DFT results

HfGe (space group Fm-3m) / r²SCAN (remark: without LO-TO splitting) / highest zone-center phonon frequency: 223 cm-1
B5P3Sb2 (space group R3m), +1% biaxial strain in the (0001) plane / HSEsol / calculated smallest direct gap: 1.733 eV